Computed values

hexagonal Ru (ruthenium metal) in #194 (under (10-10)[0001] shear, all other stress components relaxed) was studied in r²SCAN, where its stiffness of the softest long-wavelength acoustic mode at a shear strain of 12.2% equals 35.8 GPa. Within r²SCAN, cubic NiAl (nickel monoaluminide) in #221 (under [110] uniaxial compressive stress) is found to have an effective elastic modulus of the slowest sound wave at a compressive strain of 12% of 1.9 GPa.